Calculated properties

crystal  case  functional  remark  base-10 logarithm of the high-pressure-limit probability of reaction per collision at 100 °C  base-10 logarithm of the high-pressure-limit probability of reaction per collision at 200 °C  base-10 logarithm of the high-pressure-limit probability of reaction per collision at 300 °C  base-10 logarithm of the high-pressure-limit probability of reaction per collision at 400 °C
the gas-phase reaction Mo(MeCp)(CO)(NO) + C6H5OH → MoH(OC6H5)(MeCp)(CO)(NO)  second reactant: a molecular model of a phenolic hydroxyl; surface modeled: an oxidised carbon mask, or a resist  transition-state theory with Eckart tunneling on ωB97M-V//ωB97X-D3(BJ)  not checked against measurements; overstated, as the saddle lies below the reactants  -5.3  -5.6  -5.8  -5.9